Melting point, by material and method

FeSi-type PtGa
- calculated, r2SCAN meta-GGA: 1077 K
- expt.: 1104 °C, or 1377 K

CdAs2 (I4122)
- calculated, r2SCAN meta-GGA: 862.8 K
- expt.: 621 °C, or 894 K (tetragonal)
- expt.: 900.5 K (congruent, maximum melting temperature, under 60 kPa vapor)
- expt.: 620 °C, or 893 K (phase diagram)

D022 TiAl3 (I4/mmm)
- calculated, PET-MAD, by thermodynamic integration, by a universal potential: 1826 K
- expt.: 1393 °C, or 1666 K (tI8)
- expt.: 1392.9 °C, or 1666.1 K (incongruent, peritectic)
- expt.: 1400 °C, or 1673 K

hexagonal Laves phase CaMg2
- calculated, PET-MAD, by thermodynamic integration, by a universal potential: 1076 K
- expt.: 714 °C, or 987 K (C14)